{"formula": "tetragonal cobalt palladium copper oxide CoPd2CuO", "sg": "P4/mmm, #123", "xc": "r²SCAN-L", "net moment [μB per atom]": 0.35}
{"formula": "trigonal potassium lithium rhodium fluoride KLiRhF6", "sg": "P312, #149", "xc": "HSE", "net moment [μB per atom]": 0.11}
{"formula": "tetragonal intermetallic MnFeAl", "sg": "P4/nmm, #129", "case": "(100) surface plane, slab thickness = 4.2 Å", "xc": "GGA-PBEsol", "net moment [μB per atom]": 1.61}
{"formula": "monoclinic intermetallic Fe16InGa", "sg": "C2/m, #12", "xc": "HSE", "net moment [μB per atom]": 2.45}
{"formula": "hexagonal Fe6BGe2", "sg": "P-62m, #189", "xc": "GGA-PBEsol", "net moment [μB per atom]": 1.39}
{"formula": "trigonal barium ruthenium vanadium oxide BaRuV2O8", "sg": "P-3m1, #164", "case": "(10-10) surface plane, slab thickness = 4.8 Å", "xc": "r²SCAN", "net moment [μB per atom]": 0.17}
{"formula": "tetragonal intermetallic CoNi4Pd", "sg": "P4/mmm, #123", "xc": "GGA-PBEsol", "net moment [μB per atom]": 0.75}
{"formula": "monoclinic intermetallic Ni2Cu", "sg": "C2/c, #15", "case": "(001) surface plane, slab thickness = 4.0 Å", "xc": "HSEsol", "remark": "doubtful: the cells may be in different spin or electronic states, so their differences needn't come from the stated change", "net moment [μB per atom]": 0.66}
{"formula": "tetragonal intermetallic TaNb2Mn3", "sg": "P4/mmm, #123", "case": "(110) surface plane, slab thickness = 6.4 Å", "xc": "r²SCAN", "net moment [μB per atom]": 0.71}
{"formula": "tetragonal intermetallic Rh4Co5", "sg": "I4/mmm, #139", "xc": "MS1", "net moment [μB per atom]": 1.32}
{"formula": "Ni3Pd3AgBi", "sg": "Amm2", "xc": "r²SCAN", "net moment [μB per atom]": 0.19}
{"formula": "LaCrF6", "sg": "Fm-3m", "case": "(001) surface, 12.6 Å film", "xc": "HSE", "net moment [μB per atom]": 0.38}
{"formula": "tetragonal intermetallic ScFeAl2", "sg": "P4/mmm, #123", "case": "(110) surface plane, slab thickness = 8.3 Å", "xc": "r²SCAN+rVV10", "net moment [μB per atom]": 0.65}
{"formula": "tetragonal scandium iron arsenide ScFe4As2", "sg": "P4_2/mnm, #136", "case": "(100) surface plane, slab thickness = 10.4 Å", "xc": "MGGAC", "net moment [μB per atom]": 1.45}
{"formula": "Ga2MnWO8", "sg": "Cmmm", "case": "(100) surface, 9.5 Å film", "xc": "EV93", "net moment [μB per atom]": 0.28}
{"formula": "zirconium cobalt phosphide ZrCo2P2", "case": "thin (100)-oriented layer, thickness t ≈ 7 Å (ordered-cell indices)", "xc": "HSE12", "net moment [μB per atom]": 0.46}
{"formula": "monoclinic Co8SiGe3", "sg": "Pm, #6", "xc": "HSE", "remark": "doubtful: the cells may be in different spin or electronic states, so their differences needn't come from the stated change", "net moment [μB per atom]": 0.78}
{"formula": "Fe2Ni7", "sg": "P-31m", "case": "(0001) surface, 12.0 Å film", "xc": "optB88-vdW", "net moment [μB per atom]": 1.11}
{"formula": "orthorhombic iron silicide Fe5Si", "sg": "Cmmm, #65", "xc": "HSEsol", "net moment [μB per atom]": 2.17}
{"formula": "trigonal potassium silver rhenium bromide KAgReBr6", "sg": "P312, #149", "xc": "r²SCANh", "net moment [μB per atom]": 0.33}
{"formula": "intermetallic Fe3CoNi", "case": "thin (11-20)-oriented layer, approximately 7 Å thick, with Al on the outermost Fe sites", "xc": "WC", "net moment [μB per atom]": 1.28}
{"formula": "monoclinic intermetallic FeCo2", "sg": "C2/m, #12", "case": "(001) surface plane, slab thickness = 4.0 Å", "xc": "PBEsol+SOC", "net moment [μB per atom]": 2.10}
{"formula": "FePt5Zn4", "sg": "P4/mmm", "case": "(110) surface, 7.9 Å film", "xc": "optB88-vdW", "net moment [μB per atom]": 0.34}
{"formula": "tetragonal intermetallic LaFeSn3", "sg": "I4mm, #107", "case": "(100) surface plane, slab thickness = 4.7 Å", "xc": "HSE", "net moment [μB per atom]": 0.60}
{"formula": "MnFe2Ni3", "sg": "Amm2", "case": "(110) surface, 6.1 Å film", "xc": "GGA-PBEsol", "net moment [μB per atom]": 1.76}
{"formula": "monoclinic barium calcium ruthenium oxide BaCa3Ru4O12", "sg": "Pm, #6", "xc": "MS-PBEl", "remark": "doubtful", "net moment [μB per atom]": 0.40}
{"formula": "Co2Cu2Al", "sg": "I4/mmm", "xc": "HISS", "remark": "doubtful: the run may have ended in a false, metastable or unconverged electronic or spin state", "net moment [μB per atom]": 0.69}
{"formula": "Mn3Zn2Ga2", "sg": "C2/m", "case": "(100) surface, 13.4 Å film", "xc": "HSE", "net moment [μB per atom]": 1.51}
{"formula": "monoclinic barium copper cobalt fluoride BaCuCoF6", "sg": "C2, #5", "case": "(100) surface plane, slab thickness = 5.6 Å", "xc": "HISS", "net moment [μB per atom]": 0.44}
{"formula": "Mn2GeBr6", "sg": "C2/m", "case": "sheet, 1 layer", "xc": "LDA+U", "net moment [μB per atom]": 1.11}
{"formula": "monoclinic Ni4Pt3PdFe4Co4", "sg": "C2/m, #12", "xc": "GGA-PBEsol", "net moment [μB per atom]": 1.39}
{"formula": "TaCuZn2", "case": "(110) film, about 8 Å thick, with Co for the outermost Cu", "xc": "WC", "net moment [μB per atom]": 0.15}